First-principles data

Q: What does DFT-r2SCAN give for (Al,Ce):HfO<sub>2</sub>, tetragonal P42/nmc, 12.5% Al plus 6.25% Ce cation-site substitution with compensating vacancies on 3.12% of O sites (stress-free, one quasi-random Hf26Al4Ce2O62 cell) (remark: not checked against measurements; the tetragonal cell is distorted, and is tetragonal only on average)?
A: The shortest edge length of the pseudo-cubic unit cell is 5.064 angstrom, the pseudocubic lattice parameter b<sub>pc</sub>, with a<sub>pc</sub> ≤ b<sub>pc</sub> ≤ c<sub>pc</sub> is 5.076 angstrom and the longest pseudocubic lattice parameter is 5.215 angstrom.

Task: estimate the r²SCAN+rVV10 result for tetragonal (P42/nmc) HfO2 with Ca on 3.12% of the cation sites and Nb on 6.25% of the cation sites (stress-free, one quasi-random Hf29Nb2CaO64 cell) (remark: not checked against measurements; the tetragonal cell is distorted, and is tetragonal only on average).
Answer: shortest edge length of the pseudo-cubic unit cell 5.073 angstrom, pseudocubic lattice parameter b<sub>pc</sub>, with a<sub>pc</sub> ≤ b<sub>pc</sub> ≤ c<sub>pc</sub> 5.080 angstrom and longest pseudocubic lattice parameter 5.139 angstrom

Task: estimate the DFT (LDA) result for aluminum and niobium co-doped HfO<sub>2</sub>, antipolar orthorhombic phase (Pbca), at 3.12% and 3.12% of cation sites, respectively (stress-free, one quasi-random Hf30AlNbO64 cell) (remark: not checked against measurements).
Answer: shortest edge length of the pseudo-cubic unit cell 4.937 angstrom, pseudocubic lattice parameter b<sub>pc</sub>, with a<sub>pc</sub> ≤ b<sub>pc</sub> ≤ c<sub>pc</sub> 4.989 angstrom and longest pseudocubic lattice parameter 5.159 angstrom

Task: estimate the r²SCAN+rVV10 result for tetragonal (P42/nmc) Hf<sub>0.5</sub>Zr<sub>0.5</sub>O<sub>2</sub>:Cd with Cd at a cation-site fraction of 9.38% and compensating V_O at an O-site fraction of 4.69% (stress-free, one quasi-random Zr15Hf14Cd3O61 cell) (remark: not checked against measurements; the tetragonal cell is distorted, and is tetragonal only on average).
Answer: shortest edge length of the pseudo-cubic unit cell 5.099 angstrom, pseudocubic lattice parameter b<sub>pc</sub>, with a<sub>pc</sub> ≤ b<sub>pc</sub> ≤ c<sub>pc</sub> 5.109 angstrom and longest pseudocubic lattice parameter 5.128 angstrom